DFT results

[ωB97M-V//ωB97X-D3(BJ)] reaction of Ir(CH3O)2F4 with CH3OH to form Ir(CH3O)3F3 and HF in the gas phase (remark: this method missed its lab check on activation energies; strong spin-orbit coupling is left out): activation enthalpy at 298 K (from separated reactants, quartet path) = 106.0 kJ/mol
[r2SCAN+rVV10] bare Mo(110), band of the symmetric Mo-C stretch of CH2 bonded to C and two Mo (mixed with the skeletal bend at CH2 bonded to C and three Mo; one mode per cell) at the reacting site after the step Et* → CH2=CH2* + H* (earlier: Et is adsorbed alone), 1.1 nm² cell (remark: the product may have lower forms): mean length of the stretching bonds = 2.210 Å, Cartesian force constant between the bond's two atoms (along the bond) = 6.8 eV/Å², share of the named motion in the band = 56 %
[r2SCAN ΔSCF on r2SCAN+rVV10 geometries] hydroxylated monoclinic HfO2(-111) surface (2.3 terminal OH/nm², 2.3 bridging OH/nm²), O atom (bonded to C, and to Hf of the surface) of intact adsorbed HCHO, adsorption density 0.76 nm⁻² (remark: its lab check passed, but had no case like this; a bond of the surface opens): core-level O 1s binding energy (from the vacuum level of the adsorbate-free surface, calibrated to one measured line) = 535.82 eV, core-level O 1s binding-energy shift (relative to the substrate's own line) = 0.61 eV, initial-state part of the O 1s shift (relative to the substrate's own line) = -0.28 eV, final-state (screening) part of the O 1s shift (relative to the substrate's own line) = 0.89 eV
[rev-vdW-DF2] surface reaction Mo(PF3)6* → Mo(PF3)5* + PF3* over Si-terminated tetragonal MoSi2(112) pre-covered by 1.2 adsorbed N(CH3)2 per square nanometre, supercell area of 1.65 nm²: Mo-P distance in the transition state (breaking bond) = 3.59 Å, magnitude of the transition state's imaginary frequency (rigid slab) = 46 cm-1, net Bader charge on the adsorbate in the transition state = -0.36 e, zero-point correction to the forward barrier = -0.05 eV
[GGA-PBEsol] amorphous InGaZnO4 with 6.9 OH per nm², band of the Zr-O stretch of OH bonded to In and Zr (one mode per cell) at the reacting site before the step O-ZrCl3* + H2O → O-ZrCl2(OH)* + HCl (earlier: ZrCl4 binds at O-H and loses Cl as HCl), 1.2 nm² cell (remark: one small patch, and a learned potential made the glass; other bonds also changed, which the equation doesn't show): mean length of the stretching bonds = 1.980 Å
[LAK on r2SCAN+rVV10 geometries] V-doped 2H-MoTe2 (P63/mmc) with 2% of Mo sites substituted (2.6×10²⁰ cm⁻³), bulk layered structure, periodically repeated neutral impurities, r2SCAN+rVV10 lattice of the pure host, spin-orbit coupling not included (remark: not checked against measurements): shift of the valence band edge on doping (aligned at the host's cores) = 0.043 eV, spectral weight kept by the valence band edge = 85 %, share of the valence band edge on V = 4.8 %, spin splitting of the valence band edge (minority minus majority) = 0.040 eV, shift of the conduction band edge on doping (aligned at the host's cores) = 0.013 eV, spectral weight kept by the conduction band edge = 99 %
[r²SCAN] aluminum vacancy near the Al2O3/Al0.25Ga0.75N(0001) interface, Al0.25Ga0.75N (000-1) N-face against Al2O3, interface 2, 4.1 Å into Al0.25Ga0.75N, site bonded to 4 N (remark: one site in one model; the defect moves or rebonds away from this site; not converged with the cell's size; the same calculation in HSE06 missed its lab check): effective correlation energy U (charge +3) = 0.77 eV
[HSE] alpha-Al2O3 (R-3c), Mg atom occupying an Al lattice site paired with a C atom occupying an Al lattice site, charge +3, spin 3/2, about C1 symmetry, nucleus: Mg with 6 O at 1.94 to 2.11 Å, part of the defect, 3.57 Å from the atom with the most spin (remark: the ground state is unsure): quadrupole coupling eQVzz/h of ²⁵Mg = 10.6 MHz, field-gradient asymmetry η = 0.48, net spin on the atom (in its Voronoi cell) = 0.000 electrons
[HSE] an interstitial O2 molecule in amorphous In-Zn oxide (In:Zn = 1:5), at a site beside a void where it rests at charge 0 as a triplet O2 molecule, with O bonded to Zn at 2.33 Å, Zn at 2.38 Å, Zn at 2.41 Å, and O bonded to Zn at 2.23 Å, Zn at 2.45 Å (remark: a learned potential made the glass; not checked against measurements, and a related check on crystals missed; one site in one model): transition level below conduction band (-1/-2) = 0.20 eV
[PBEsol on r2SCAN+rVV10 geometries] Sr_Pb at the 180° domain wall parallel to (110) in the tetragonal phase of PbTiO3, a, b lattice-matched to SrTiO3, defect charge 0 e, position (0, 0, 0) in fractions of the non-polar parent unit cell, 1 defect/91 Å² of domain wall (remark: not checked against measurements): binding energy to the wall (positive if they attract) = 0.077 eV, size of its energy difference between the two domains = 0.000 eV
[GGA-PBEsol] B diffusion along the (11-24)[1-100] symmetric tilt grain boundary in hcp Ru (remark: the same calculation in r2SCAN missed its lab check): segregation energy from its most stable site in bulk Ru (negative if bound) = -2.52 eV
[r²SCAN] amorphous Ga-Zn oxide (Ga:Zn = 1:1), Zn atom (bonded to 4 O; 3.15 Å from the defect) at interstitial H (charge -1; as a hydroxyl; nearest metals Ga at 2.5 Å, Zn at 2.6 Å, Zn at 2.8 Å, Zn at 2.8 Å and Ga at 3.1 Å) (remark: such values missed their lab check; a learned potential made the glass; metals trap two of the electrons; includes a lasting rearrangement of the glass): quadrupole coupling C_Q of ⁶⁷Zn = 29.2 MHz, field-gradient asymmetry η = 0.66
[r2SCAN with half a core hole] amorphous oxide of In and Ga in the atomic ratio 1:5, O atom (neighbours Ga at 1.87 Å (which has 5 O), Ga at 1.88 Å (4 O), Ga at 1.96 Å (4 O); 2.87 Å from the defect) at an O vacancy (charge +2; the missing O was bonded to 2 In and 2 Ga; nearest metals Ga at 2.0 Å, In at 2.4 Å, In at 3.0 Å, Ga at 3.1 Å and In at 3.3 Å), broadening = 1 eV, energy calibrated to expt. ZnO peak (remark: such values missed their lab check; a learned potential made the glass; includes a lasting rearrangement of the glass): onset of the O K-edge absorption (where the cross-section reaches 0.25 Mb) = 532.55 eV, centroid of the O K-edge absorption (over 528 to 548 eV) = 539.28 eV, peak energy of the O K-edge absorption (1st of 2 peaks) = 534.4 eV, peak energy of the O K-edge absorption (2nd of 2 peaks) = 538.2 eV
[DD-PBE0 on HSE06 geometries] MgO (Fm-3m), Ti on Mg's site next to a vacancy of Mg, charge -2, spin 1, about C2v symmetry, nucleus: O with 6 Mg at 2.10 to 2.12 Å, 4.76 Å from the atom with the most spin, mean of 4 alike: isotropic ¹⁷O hyperfine coupling a = -0.27 MHz, axial ¹⁷O hyperfine coupling b (A∥ = a + 2b) = -0.12 MHz, quadrupole coupling eQVzz/h of ¹⁷O = 0.08 MHz, net spin on the atom (in its Voronoi cell) = 0.000 electrons
[HSE] O vacancy with added Cl near the amorphous HfO2/amorphous InGaZnO4 interface, 5.7 Å deep in a-HfO2, measured from interface 1 (remark: one site in one model; the passivant doesn't stay bonded at the defect; its depth differs with its charge): net spin moment (charge state +3) = 0.00 μB, length of the Cl atom's shortest bond, to O (charge state +3) = 1.668 Å, intrinsic atomic orbital (IAO) charge of the Cl atom (charge state +3) = 0.31 e
[r²SCAN] 4H-SiC (P6_3mc), C on the Si site paired with C on the Si site, ground-state configuration in each charge state (remark: not checked against measurements): lowest principal value of the elastic dipole (positive if it expands the crystal) (charge +2, Fermi level at the valence band top) = -31.4 eV, middle principal value of the elastic dipole (positive if it expands the crystal) (charge +2, Fermi level at the valence band top) = -22.1 eV, highest principal value of the elastic dipole (positive if it expands the crystal) (charge +2, Fermi level at the valence band top) = -8.6 eV
[RPBE//r2SCAN+rVV10] MgF2(110) facet, ligand transfer F* + TiCl4 → Cl* + TiFCl3, which hands Cl to a top Mg atom (originally bonded to 5 F), 1.58 nm² supercell (remark: r2SCAN+rVV10 missed its lab check on barriers; no saddle was found; the ligand ends on another atom): activation barrier (from the adsorbed state) = 0.11 eV
[r2SCAN+rVV10] N2 on GaN(0001) with the top Ga atoms 75% NH2- and 25% NH3-covered, non-dissociative adsorption, θ = 0.95 nm⁻² (remark: not checked against measurements; the slab has an unscreened polarization field): adsorption energy (negative if bound) = -0.11 eV
[PBEsol ΔSCF on r2SCAN geometries] orthorhombic Hf0.5Zr0.5O2 between TiN(111) electrodes, O atom (bonded to 2 Ti at 2.14 to 2.33 Å and 3 Zr at 2.22 to 2.37 Å; 2.4 Å from the defect's centre; 1.5 Å outside the electrode's outer plane that the polarization points towards) at a Ti vacancy (in the electrode's outer plane that the polarization points towards) in a stack (remark: atoms' shifts narrowly missed their lab check; one small model of the interface; atoms move off their sites; the stack's own moments are left out): core-level O 1s binding-energy shift (relative to the same atom without the defect) = -0.01 eV, initial-state part of the O 1s shift (relative to the same atom without the defect) = -0.08 eV, final-state (screening) part of the O 1s shift (relative to the same atom without the defect) = 0.07 eV
[r²SCAN] zirconium nitride (ZrN) (Fm-3m), tensile loading in the [221] direction, uniaxial stress state (remark: this method missed its lab check): ideal tensile strength (first peak of the true stress) = 49.5 GPa, ratio of the ideal strength to the Young's modulus = 0.146
[PBEsol on r2SCAN geometries] tantalum nitride (TaN) (P-6m2), Mn atom occupying a N lattice site, Δμ_i ≤ 0 and vacancy E_f ≥ 0 as the only bounds on the rich limits, no limits from other compounds (remark: not checked against measurements): solution energy (Ta-rich, Mn from bulk Mn) = 5.30 eV, solution energy (N-rich, Mn from bulk Mn) = 7.97 eV
[HSE] bixbyite Y2O3, N atom occupying an O lattice site paired with an Al atom occupying an Y lattice site, charge +2, spin 1/2, on the Y site with 6 O at a mean 2.28 Å, about C1 symmetry, nucleus: Y with 6 O at 2.19 to 2.44 Å, 3.35 Å from the atom with the most spin (remark: the isotropic part lacks core polarization): isotropic ⁸⁹Y hyperfine coupling a = -5.84 MHz, axial ⁸⁹Y hyperfine coupling b (A∥ = a + 2b) = -0.83 MHz
[r²SCAN] rhombohedral perovskite AlLaO3, vacant O site paired with a Si atom occupying an Al lattice site, in the q = +1 charge state: Bader charge of O (mean over 4 atoms 2.1 Å from the defect's centre) = -1.58 e, Bader charge of La (one atom 2.7 Å from the defect's centre) = 2.05 e, Bader charge of O (one atom 2.8 Å from the defect's centre) = -1.56 e, Bader charge of La (mean over 2 atoms 2.8 Å from the defect's centre) = 2.08 e, Bader charge of La (one atom 2.9 Å from the defect's centre) = 2.11 e, Bader charge of Al (one atom 2.9 Å from the defect's centre) = 2.37 e
[r2SCAN+rVV10] isolated slab of 10 cation layers cleaved from bulk rutile GeO2 (P42/mnm) along the (001) plane, 2×2 supercell, 8 H2O adsorbed on each surface per 78 Å² cell (remark: not checked against measurements; sensitive to the arrangement of H): magnitude of the difference between its faces' vacuum levels = 0.00 eV, change in ionisation energy from the bare film (from the bulk band edge, mean of both faces) = -0.85 eV
[DD-PBE0 on HSE06 geometries] zinc blende SiGe, Cr atom occupying a Si lattice site, an ordered alloy, charge 0, spin 1, about Td symmetry, nucleus: Si with 4 Ge at 2.40 Å, 5.53 Å from the atom with the most spin, mean of 6 alike (remark: may be spin-contaminated; the isotropic part lacks core polarization): isotropic ²⁹Si hyperfine coupling a = -0.27 MHz, axial ²⁹Si hyperfine coupling b (A∥ = a + 2b) = -0.15 MHz
[r2SCAN-D4//ωB97X-D3(BJ)] reaction of Sc(NH2)2Cl with NH3 to form Sc(NH2)3 and HCl in the gas phase (remark: the same calculation in ωB97M-V missed its lab check on transition metals' reaction enthalpies): reaction enthalpy at 298 K = 126.1 kJ/mol
[HSE06-D3(BJ)//r2SCAN+rVV10] α-cristobalite SiO2(101) with 4.9 single silanols per nm², etch step (*O)SiCl3 + HF(g) → *OH + SiCl3F(g) (HF breaking the last Si-O back bond; once the site has reacted with 2 HCl), 1.63 nm² cell (remark: r2SCAN+rVV10 missed its lab check on barriers): activation barrier (from the adsorbed state) = 1.71 eV, transition-state energy (relative to the separated reactants) = 1.11 eV, reverse barrier (from the adsorbed products) = 1.33 eV
[PBEsol on HSE06 geometries] SiO2/Si(001) (model 3), Si vacancy with added 2 H (charge -1; spin moment 1 μB; 3.4 Å into the Si from the interface; nearest its centre are H at 1.0 Å, H at 1.0 Å and Si at 2.3 Å) in a stack (remark: atoms' shifts narrowly missed their lab check; one small model of the interface): initial-state Si 2p binding-energy shift caused by the defect (one atom 2.3 Å from the defect's centre) = -0.37 eV, initial-state Si 2p binding-energy shift caused by the defect (one atom 2.4 Å from the defect's centre, the lower in value of 2 sorts there) = -0.65 eV, initial-state Si 2p binding-energy shift caused by the defect (one atom 2.4 Å from the defect's centre, the higher in value of 2 sorts there) = -0.55 eV, initial-state Si 2p binding-energy shift caused by the defect (one atom 2.5 Å from the defect's centre) = -0.53 eV, initial-state Si 2p binding-energy shift caused by the defect (mean over 2 atoms 3.6 Å from the defect's centre) = -0.28 eV, initial-state Si 2p binding-energy shift caused by the defect (one atom 3.7 Å from the defect's centre, the lower in value of 2 sorts there) = -0.34 eV
[HSE06 on r2SCAN geometries] Si (Fd-3m), interstitial Be at the perfect screw dislocation, Burgers vector 1/2⟨110⟩, line along ⟨110⟩, core structure: glide set, reconstructed with a double period, one defect per 15.4 Å of line (remark: the same calculation in r2SCAN missed its lab check; the clean core has a lower form, which was corrected for): binding energy to the dislocation (positive if they attract, Fermi level at mid-gap, charge 0 at the core and +1 in the bulk) = 0.98 eV, binding energy to the dislocation (positive if they attract, charge +1) = 0.83 eV, binding energy to the dislocation (positive if they attract, charge 0) = 1.30 eV
[LDA on r2SCAN+rVV10 geometries] substrate-free (100) film of beta-Ga2O3 (C2/m) made up of 6 cationic layers, 1 aluminum in place of gallium per 35 Å² cell, outermost cation layer, clean surfaces, 2×1, Miller indices from a 12.2×3.0×5.8 Å cell (remark: the same calculation in r2SCAN+rVV10 missed its lab check): segregation energy from the film's middle (negative if favorable) = 0.284 eV per Al
[r²SCAN] Ga3≡N• dangling bond near the SiO2/polar GaN interfaces, 0.9 Å into the GaN from interface 2, the N face, (000-1), of GaN against SiO2, total charge 0, reaction: N-H → bare N + H on a nearby anion (remark: one path at one site in one model; not checked against measurements): forward barrier = 1.09 eV
[r²SCAN] Li-for-Hf substitution in amorphous Hf41Si11N48, site average (remark: a learned potential made the glass): Bader charge of Li = 0.89 e, Bader volume of Li = 3.4 Å³, magnetic moment of Li = 0 μB, distance from Li to its nearest atom = 2.03 Å